## AgTe₅ (P1̄, no. 2)
optB86b-vdW results
ρ: 6.77 g/cm³
energy relative to competing phases: 86 meV per atom
Fermi-level density of states: 0.47 per eV per atom